crystal; space group; case; method; remark; result
Y in place of Hf at the 180° domain wall on (010) in polar orthorhombic (Pca21) HfO2; -; with the tetragonal pattern reversed and the polar layers in register, which is locally Pbca, charge -1, defect at (0, 0, 0) of the non-polar parent's cell, one defect per 53 Å² of wall, wall moving with oxygen crossing the cation plane; PBEsol on r2SCAN+rVV10 geometries; not checked against measurements; E_b of the pristine domain wall (same wall area) 0.806 eV
HCO on Mo(110) with 10.7 preadsorbed O atoms per nm²; -; 1.12 nm² cell; rev-vdW-DF2; the layer has a lower arrangement that the search missed; "Bader charge on the adsorbate (net) -0.97 e; ΔΦ (after minus before adsorption) 0.01 eV; highest harmonic wavenumber of the adsorbate 2959 cm^-1"
5-atom Cu cluster on Ru(0001), with a full layer of H in fcc hollows; -; unreacted with the surface; DFT (PBEsol); the same calculation in r2SCAN+rVV10 missed its lab check; energy of the heaped or upright form less the flat-lying form 0.15 eV
HfZrO4; Pc; Si on Hf's site next to a vacancy of Zr, polar orthorhombic phase, Hf and Zr in alternate (001) planes, charge -4, C1 symmetry, local vibrational mode: the 2nd highest of 4, mainly a stretch of O-Si; RPBE at r2SCAN's lattice; its lab check passed, but had no case like this; harmonic wavenumber ν̃ 883 cm^-1
the gas-phase dissociative ionization e⁻ + IrH(CO)2 → IrH(CO)⁺ + CO + 2 e⁻; -; -; B2GP-PLYP-D3(BJ)//ωB97X-D3(BJ); not checked against measurements; thermochemical reaction threshold ΔE(0 K) 10.61 eV
SiH2I2 adsorbed on clean Si(100)-(2×2), primitive cell, buckled dimers; -; coverage 0.85 per nm², reacted: split into SiH2I (on Si) and I (on Si), 1 I-Si bond opened; ωB97M-V//r2SCAN+rVV10; "the same calculation in r2SCAN+rVV10 missed its lab check; other products may be lower"; adsorption energy with surface reaction, referenced to the gas-phase molecule (exothermic negative) -3.18 eV
an extra La atom in hydrogenated amorphous silicon carbide (SiC:H) with 42% H; -; charge +2, mean over cells' lowest sites; r2SCAN meta-GGA; "this method missed its lab check; the glass is a bond-switching model; charge or spin leaves the guest in some cells"; distance from La to its nearest neighbor 2.25 Å
dissociation step Al(CH3CH(CH2)CH3)Cl_ads → Al(CH3CH(CH2)CH3)_ads + Cl_ads at the Al/Ni-terminated (110) face of NiAl; -; -; harmonic transition-state theory on r2SCAN+rVV10//rev-vdW-DF2; "the same calculation in rev-vdW-DF2 missed its lab check on barriers; no saddle was found on the path"; "log10(k_f/s⁻¹) at 200 °C 9.5; log10(k_f/s⁻¹) at 300 °C 10.2; log10(k_f/s⁻¹) at 400 °C 10.7; log10 of the reverse rate constant in s⁻¹ at 300 °C, per site at unit coverages 13.1"
amorphous InGaZnO4; -; "Zn atom (neighbours O at 1.91, 2.03, 2.03 and 2.10 Å; H at 1.78 Å; nearest metal Zn at 2.93 Å; 1.78 Å from the defect) at interstitial H (charge 0; as H on metal; nearest metals Zn at 1.8 Å, Zn at 2.7 Å, Ga at 3.0 Å, Ga at 3.3 Å and Ga at 3.3 Å)"; LAK on r2SCAN geometries; "a learned potential made the glass; this form is never the stable one in HSE06"; "s-projected atomic spin population (PAW sphere) -0.008 electrons; spin-up minus spin-down p occupancy of the atom's PAW sphere 0.009 electrons; local d spin magnetization in the PAW sphere 0.072 electrons"
Au(111) with adsorbed HfCl4 and no other surface species or termination layer; -; coverage 0.86 per nm², intact; rev-vdW-DF2; "the same calculation in r2SCAN+rVV10 missed its lab check; the real surface's reconstruction is left out"; electronic adsorption energy ΔE_ads, exothermic negative -0.42 eV
reaction IrCl(CO)3(g) + SiHCl3(g) + 3/2 H2(g) → IrSi(s) + 3 CO(g) + 4 HCl(g); -; -; ωB97M-V with measured sublimation enthalpies and rev-vdW-DF2's formation energy of the solid; this method missed its lab check; ΔH_rxn(298 K) 2.01 eV
scandium-doped wurtzite GaN (33.3% of cation sites); -; (0001) film at -3% biaxial strain, one quasi-random Ga32Sc16N48 cell; DFT-LDA; the same calculation in HSE06 missed its lab check; calculated band gap (counting any defect levels) 2.86 eV
gas-phase dissociative ionization e⁻ + MoCl3(NMe2) → MoCl2(NMe2) + Cl⁺ + 2 e⁻; -; -; PBE0-D3(BJ)//ωB97X-D3(BJ); not checked against measurements; thermochemical reaction threshold ΔE(0 K) 16.40 eV
gaseous HC3N⁺; -; doublet, cation of: cyanoacetylene; ωB97X-D3(BJ); -; "highest Hirshfeld spin population on one C atom that bears no H 0.19; Hirshfeld spin on N 0.39"
interstitial hydrogen in amorphous indium gallium zinc oxide (In:Ga:Zn = 5:1:6); -; mean over 6 sites with 2 Zn around the site; HSE06 hybrid DFT; "a learned potential made the glass; not checked against measurements; in r2SCAN it would probably ionise first at some sites"; E_a,min of a single metal-to-metal H hop, q = -1 0.88 eV
CHCHCHCHC_ad → CCHCHCHC_ad + H_ad on Al-terminated γ-TiAl (110); -; -; harmonic transition-state theory on r2SCAN+rVV10//rev-vdW-DF2; "the same calculation in rev-vdW-DF2 missed its lab check on barriers; the slab's lower magnetic state isn't used"; "log10(k_f/s⁻¹) at 200 °C 10.5; log10(k_f/s⁻¹) at 300 °C 10.9; log10(k_f/s⁻¹) at 400 °C 11.3; log10 of the reverse rate constant in s⁻¹ at 300 °C, per site at unit coverages 5.2"
gas-phase reaction CrO2Cl2 + NH3 → CrO2Cl(NH2) + HCl; -; -; ωB97M-V//PBE0-D3(BJ); "not checked against measurements; the barrier from the reactants' complex may be much higher"; "enthalpy of activation at 298 K (one step, relative to separated reactants) 76.3 kJ/mol; Gibbs free energy of activation at 298 K and 1 bar (one step, relative to separated reactants) 118 kJ/mol; Gibbs free energy of activation at 500 K and 1 bar (one step, relative to separated reactants) 147 kJ/mol; Gibbs free energy of activation at 700 K and 1 bar (one step, relative to separated reactants) 176 kJ/mol"
alpha-Al2O3; R-3c; F on O's site next to a vacancy of O, in the lowest form on its migration path; r2SCAN meta-GGA; "a rival form or path lies close; a doubtful electronic state; not checked against measurements"; "lowest principal value of the elastic dipole tensor for q = +1, E_F = E_VBM (positive = expansive) -5.0 eV; middle eigenvalue of the elastic dipole tensor, charge state +1, E_F at the valence band maximum (positive for lattice expansion) -1.8 eV; P_max(q = +1, E_F = E_VBM), largest eigenvalue of the elastic dipole tensor (positive = expansion) 5.9 eV"
Σ75 (7-51)[11-2] symmetric tilt grain boundary in fcc Ag; -; -; DFT (PBEsol); "the same calculation in r2SCAN missed its lab check; a lower structure may exist"; excess energy of the grain boundary per unit area 0.488 J m-2
C-type scandium sesquioxide; -; point defect Cr_Sc, on the 8a site with 6 O neighbours at a mean 2.12 Å; G0W0@r2SCAN + r2SCAN relaxation energies; "less sure for a partly filled d or f shell; the carriers may be the host's own; a charge may not be stable; the host's gap may be too narrow; a doubtful quasiparticle; not converged with the cell's size; not checked against measurements"; (3+/2+) charge transition level above the VBM 0.56 eV
ZrO2(-111) (monoclinic, fluorinated surface, 18.0 F/nm²); -; reaction Zr(acac)* + 3 F* → Zr vacancy + ZrF3(acac)(g) at a top Zr atom (originally bonded to already come out onto the surface, 6.4 Å from its site, and has 6 F), in a rebuilt form of the surface, 1.33 nm² cell; HSE06-D3(BJ)//r2SCAN+rVV10; "not checked against measurements; includes a rearrangement of the surface; the surface has many rebuilt forms, and lower ones may exist; the surface is metastable, as it has a lower form"; energy required for desorption of the etch product 3.25 eV
zinc-blende BP; F-43m; F on P's site, with the pure elements as reservoirs; HSE06 hybrid DFT; not checked against measurements; "formation energy (E_F = E_g/2) 2.34 eV; q minimizing the formation energy E_f(q) at E_F = E_g/2 above the VBM 0.00 e; ΔE_f(q = +1) with the Fermi energy at the VBM 1.54 eV; ΔE_f(q = 0) with the Fermi energy at the VBM 2.34 eV; ΔE_f(q = -1) with the Fermi energy at the VBM 4.11 eV"
amorphous Ga2O3; -; "Ga atom (bonded to 4 O; 3.79 Å from the defect) at an O vacancy (charge 0; the missing O was bonded to 3 Ga; nearest metals Ga at 1.4 Å, Ga at 1.5 Å, Ga at 2.3 Å, Ga at 3.2 Å and Ga at 3.6 Å)"; r2SCAN meta-GGA; "not checked against measurements; a learned potential made the glass; with the core hole its sign may differ"; "initial-state Ga 1s core-level binding energy shift relative to the Ga average in the defect-free film -0.11 eV; initial-state Ga 1s core-level shift (CLS) from the same atom's binding energy in the pristine structure -0.15 eV"
Si42C10O64 model of amorphous silicon oxycarbide containing 9 at.% carbon and no hydrogen; -; reaction Si-O + HCl → Si-Cl + H-O of one molecule with one Si-O bond, at one 1.63 Å bond picked as typical, with the attacked Si bonded to 4 O, and the leaving O to 2 Si at an angle of 134° to the bond; r2SCAN+rVV10; "not checked against measurements; the glass is a bond-switching model"; initial-state energy (molecule next to the bond) referenced to the free gas and the bare glass 0.92 eV
amorphous multicomponent oxide with In, Ga and Zn cations in a mole ratio of 2:2:1; -; "In atom (neighbours O at 2.13, 2.21, 2.23, 2.26 and 2.31 Å; H at 1.82 Å; nearest metal In at 3.06 Å; 1.82 Å from the defect) at interstitial H (charge -1; as H on metal; nearest metals In at 1.8 Å, In at 2.1 Å, Ga at 3.3 Å, Zn at 3.4 Å and In at 3.6 Å)"; LAK on r2SCAN geometries; "such values missed their lab check, which had only other elements; a learned potential made the glass; usually not the lowest form at this charge"; "indium-115 quadrupolar coupling C_Q -207 MHz; EFG tensor asymmetry 0.46"
otherwise H-terminated Ge(001)-(2×1); -; reaction H2Se(g) → SeH* + H* (dissociative adsorption) at the two atoms of one dimer (bare Ge and bare Ge), 2.56 nm² cell; r2SCAN+rVV10; not checked against measurements; "adsorption energy before reaction (negative if bound) -0.72 eV; ΔE_rxn from the separated reactants to the product -2.09 eV"
Al5Mo; R-3c, no. 167; point defect N_i; DFT (PBEsol); not checked against measurements; "defect formation energy relative to the lowest-energy N site at the Al-rich limit where a native defect becomes spontaneous 0.00 eV; defect formation energy relative to the lowest-energy N site at the Mo-rich limit where a native defect becomes spontaneous 0.00 eV; formation energy above that of the most favorable N site, for chemical potentials at the middle of their allowed range 0.00 eV"
pristine TiN(100); -; "reaction [C4H9S]* + MoCl5 → Cl* + [C4H9S]MoCl4 at a full inhibitor layer of butanethiol (bound by BuSH → C4H9S* + ½ H2; 5.6 per nm²), less one molecule per cell,, 1.78 nm² cell"; optB88-vdW//r2SCAN+rVV10; "not checked against measurements; other bonds change too; the reference layer relaxed to a lower form"; overall reaction energy, separated reactants to separated products -0.33 eV
polar orthorhombic (Pca21) Hf0.5Zr0.5O2 with Y on 6.25% of the cation sites and compensating vacancies on 1.56% of the O sites; -; (001) film at -3% biaxial strain, one quasi-random Hf15Zr15Y2O63 cell, uniform polarization reversal through the tetragonal structure; HSE06 on r2SCAN+rVV10 geometries; not checked against measurements; ferroelectric switching barrier 43.8 meV per formula unit
interface between Si4O5N2 and Si(001); -; Si dangling bond (backed by three Si, a centre of the Pb family) near the interface, 0.9 Å into the Si from interface 1, total charge +1, reaction: Si-H → bare Si + H in a nearby bond; HISS + transition-state theory with a kT/h prefactor; "one path at one site in one model; the products have a lower arrangement; the same calculation in HSE06 missed its lab check"; "log10 of the ZPE-corrected reverse rate constant in s⁻¹ at 125 °C 6.8; log10 of the ZPE-corrected reverse rate constant in s⁻¹ at 400 °C 9.5"
amorphous In-Ga-Zn oxide (In:Ga:Zn = 1:3:6); -; "O atom (bonded to 2 Ga and 1 Zn; to 2 Ga and 2 Zn without the defect; 2.87 Å from the defect) at an O vacancy holding one H (charge -1; as H on metal; the missing O was bonded to 1 In, 1 Ga and 1 Zn; nearest metals Ga at 2.1 Å, Zn at 2.3 Å, Zn at 3.1 Å, In at 3.4 Å and Zn at 3.5 Å)"; HSE06 on r2SCAN geometries; "such values missed their lab check; a learned potential made the glass; it may ionize in a larger cell; metals trap two of the electrons, and in HSE06 such forms are almost never as stable as charge +1"; nuclear quadrupole coupling constant C_Q of ¹⁷O 4.37 MHz
amorphous multicomponent oxide with In, Ga and Zn cations in a mole ratio of 1:3:2; -; "Ga atom (neighbours O at 1.83, 1.85 and 1.86 Å; nearest metal Ga at 3.02 Å; 1.81 Å from the defect) at an O vacancy (charge +1; the missing O was bonded to 2 Ga and 1 Zn; nearest metals Ga at 1.8 Å, Ga at 1.9 Å, Zn at 2.7 Å, Ga at 3.5 Å and Zn at 3.6 Å)"; r2SCAN meta-GGA; "not checked against measurements; a learned potential made the glass; this method's Ga and In couplings were 30 to 70% too small in two measured radicals; the isotropic part lacks core polarization; this form is never the stable one in HSE06"; "a_iso for ⁶⁹Ga 816 MHz; principal value of A(⁶⁹Ga) with the smallest magnitude 763 MHz; ⁶⁹Ga hyperfine tensor eigenvalue of second-largest magnitude 765 MHz; principal ⁶⁹Ga hyperfine coupling constant of largest magnitude 919 MHz"